DFT results

We ran r²SCAN on ZrO2 (C2/m) and found that its density is 4.577 g/cm³, its mean distance to the nearest neighbour is 2.062 Å, its lattice constant a is 6.147 Å, its lattice constant b is 8.928 Å, its lattice constant c is 5.739 Å and its β of the conventional cell is 121.6 °. Experiment gives ZrO2 (phase not stated) a density of 6.1 g/cm³ (structural zirconia ceramic).
We ran GGA-PBEsol on Ru3Pt (Pm-3m) and found that its density is 15.10 g/cm³, its mean distance to the nearest neighbour is 2.686 Å, its lattice constant a is 3.798 Å, its mean distance from Pt to its 12 nearest neighbours is 2.686 Å and its mean distance from Ru to its 12 nearest neighbours is 2.686 Å.
When Ti2PtS2Se4 (P3m1) is calculated with rVV10, the density is 5.742 g/cm³, the mean distance to the nearest neighbour is 2.523 Å, the lattice constant a is 3.608 Å, the lattice constant c is 17.21 Å and the mean distance from the Ti site to its 6 nearest neighbours is 2.564 Å.
When Zn (C2/m) is calculated with r²SCAN, the density is 7.506 g/cm³, the mean distance to the nearest neighbour is 2.581 Å, the lattice constant a is 5.161 Å, the lattice constant b is 2.635 Å, the lattice constant c is 6.800 Å and the β of the conventional cell is 110.2 °. When Zn (hcp, P63/mmc) is measured, the density is 7.14 g/cm³ (293 K).
When LaIn2O4I (P4/mmm, No. 123) is calculated with r²SCAN, the density is 6.293 g/cm³, the mean distance to the nearest neighbour is 2.372 Å, the lattice constant a is 3.992 Å, the lattice constant c is 9.265 Å and the mean distance from the In site to its 4 nearest neighbours is 2.131 Å.
We ran r²SCAN on V3Mo2Rh (P4/mmm, No. 123) and found that its density is 8.795 g/cm³, its mean distance to the nearest neighbour is 2.614 Å, its lattice constant a is 3.045 Å, its lattice constant c is 9.114 Å and its mean distance from the V site to its 14 nearest neighbours is 2.810 Å.
We ran r²SCAN on La6Ge2SeS3 (C2, No. 5) and found that its density is 5.703 g/cm³, its mean distance to the nearest neighbour is 3.009 Å, its lattice constant a is 7.437 Å, its lattice constant b is 12.85 Å, its lattice constant c is 7.436 Å and its β of the conventional cell is 109.0 °.
We ran r²SCAN on Ir2CuPt (Fm-3m, No. 225) and found that its density is 18.99 g/cm³, its mean distance to the nearest neighbour is 2.633 Å, its lattice constant a is 6.082 Å and its mean distance from the Pt site to its 8 nearest neighbours is 2.633 Å.
When K3NaW2O8 (P-3m1, No. 164) is calculated with r²SCAN, the density is 4.413 g/cm³, the mean distance to the nearest neighbour is 2.008 Å, the lattice constant a is 6.016 Å, the lattice constant c is 7.636 Å and the mean distance from W to its 4 nearest neighbours is 1.780 Å.
When W3N2 (R-3c, No. 167) is calculated with r²SCAN, the density is 16.87 g/cm³, the mean distance to the nearest neighbour is 2.088 Å, the lattice constant a is 5.004 Å and the mean distance from the W site to its 4 nearest neighbours is 2.131 Å.
We ran r²SCAN on CaHfIr2Al (I-4m2) and found that its density is 10.48 g/cm³, its mean distance to the nearest neighbour is 2.716 Å, its lattice constant a is 4.193 Å, its lattice constant c is 11.36 Å and its mean distance from the Hf site to its 4 nearest neighbours is 2.612 Å.
We ran HSE on Pb2AlNbO6 (Fm-3m, No. 225) and found that its density is 8.725 g/cm³, its mean distance to the nearest neighbour is 2.104 Å, its lattice constant a is 7.829 Å and its mean distance from the Pb site to its 12 nearest neighbours is 2.768 Å.